DFT results

## monoclinic Zn₃Sr₂BaO₆ [C2, #5]
HSE06 results
average distance from Ba to its 4 nearest neighbors: 2.655 Å
average distance from Sr to its 4 nearest neighbors: 2.490 Å